DFT results

formula & case & theory & remark & result \\
\hline
bare Cu(111) & reaction TiI4 → TiI3* + I*, 0.88 nm² cell & r2SCAN+rVV10 & not checked against measurements & reaction energy before product desorption, relative to the separated reactants -3.08 eV \\
uncovered cubic TaN(100) in a distorted form & reaction Hf(NEtMe)4 → C12H31HfN4* + H* (by C-H scission, with the H going to the surface's N; Hf(NEtMe)4 = tetrakis(ethylmethylamido)hafnium), supercell area of 1.54 nm² & RPBE//r2SCAN+rVV10 & not checked against measurements; a structure isn't fully relaxed; its electronic state is in doubt; the ideal slab's distortion is peculiar to this cell & energy of the adsorbed products relative to the separated reactants, with surface annealing 0.00 eV \\